An In atom (bonded to 4 O at 2.02 to 2.09 Å) in InGaZnO₄ in a low-density amorphous state at 5.24 g/cm³ (defect-free, quenched sample 7) was studied in HSE06 on r²SCAN geometries (remark: such values missed their lab check, which had only other elements; a learned potential made the glass), where its quadrupole coupling C_Q of ¹¹⁵In equals 290 MHz.